Calculated properties

When Be2Cd3STe4 (Imm2) is calculated with GGA-PBEsol (remark: doubtful), the static dielectric constant is 11.3.
We ran GGA-PBEsol on SrVO<sub>2</sub> (C2/m, no. 12) (remark: doubtful: the gap is so narrow that the bands may be inverted) and found that its hole mass (harmonic mean over directions) is 1.828 m_e.
When NbCu<sub>3</sub> (Pm-3m, no. 221) is calculated with WC, the lowest optical phonon at the zone centre (negative if imaginary) is 95.34 cm⁻¹.
When AuAg (Pmma, no. 51) is calculated with BEEF-vdW, the density of states within about 0.4 eV of the Fermi level is 0.287 states/eV per atom.
We ran HISS on Ag<sub>3</sub>SO<sub>4</sub>F (P-43m, no. 215) (external pressure of 16 GPa) and found that its volume is 12.0 Å³/atom.
We ran mTASK on PbCd3S4 (Cm) (+1% biaxial strain in the (100) plane) and found that its theoretical smallest direct gap is 3.338 eV.
When Sc<sub>2</sub>AlN<sub>3</sub> (I4/mmm, no. 139) (uniaxial [001] strain of +1.5%) is calculated with r²SCAN, the lowest optical phonon at the zone centre (negative if imaginary) is 73.85 cm⁻¹.
When In<sub>2</sub>GaAl<sub>2</sub>P<sub>5</sub> (I-4m2, no. 119) is calculated with r²SCAN, the lattice constant a is 3.980 Å, the lattice constant c is 28.26 Å, the density is 3.769 g/cm³ and the mean distance to the nearest neighbour is 2.412 Å.
We ran GGA-PBEsol on TaNbV<sub>3</sub> (Cm, no. 8) and found that its volume is 14.9 Å³/atom.
When Al<sub>2</sub>AsSb (R3m, no. 160) (uniaxial [11-20] strain of +1%) is calculated with HSE, the theoretical band gap is 1.07 eV.
We ran GGA-PBEsol on PdAlSn (F-43m, no. 216) and found that its volume is 19.3 Å³/atom.
When Ru<sub>4</sub>GeSi<sub>3</sub> (R3, no. 146) (external pressure of 8 GPa) is calculated with HSE, the theoretical smallest direct gap is 0.823 eV.
When MnCo<sub>2</sub>Sn<sub>3</sub> (Cmmm, no. 65) (biaxially strained by -1% in the (100) plane) is calculated with r²SCAN, the volume is 17.5 Å³/atom.
We ran r²SCAN+D3(BJ) on 1T-vanadium diselenide (under +1.5% shear between [1-100] and [11-20]) and found that its net magnetic moment is 0.36 μB/atom.
We ran QSGW on magnesium cyanamide (MgCN<sub>2</sub>) (R-3m, no. 166) and found that its theoretical band gap is 7.14 eV.
We ran GGA-PBEsol on In<sub>4</sub>N<sub>2</sub>PSb (P3m1, no. 156) (biaxially strained by -3% in the (0001) plane) and found that its volume is 21.0 Å³/atom.
When Sc<sub>2</sub>Fe<sub>3</sub>Ir (R-3m, no. 166) is calculated with AM05, the net magnetic moment is 0.80 μB/atom.
We ran GGA-PBEsol on WMo<sub>2</sub>Mn (Imm2, no. 44) and found that its density of states within about 0.4 eV of the Fermi level is 1.069 states/eV per atom and its highest zone-centre vibration of the computed cell is 259.9 cm⁻¹.
We ran DFT-LDA on Ag4SiGeSe2S4 (Cm) and found that its density of states within about 0.4 eV of the Fermi level is 0.091 states/eV per atom.
When Ba3SrAg4Se6 (Cm) is calculated with r²SCAN, the formation energy is -1.41 eV/atom.
When Cu<sub>2</sub>TeS (Cmc2<sub>1</sub>, no. 36) is calculated with GGA-PBEsol, the bulk modulus is 59 GPa.
We ran HSE12 on MgSe (R3m) and found that its theoretical smallest direct gap is 3.961 eV. Experiment gives MgSe (zinc blende, F-43m) a band gap of 4.05 eV (300 K).
When Cs<sub>3</sub>Br<sub>2</sub>Cl (Cmcm, no. 63) is calculated with SevenNet-l3i5 (machine-learned potential), the volume is 48.3 Å³/atom.
When Ca2MgNAs (P4/mmm) is calculated with GGA-PBEsol, the lowest optical phonon at the zone centre (negative if imaginary) is 56.02 cm⁻¹.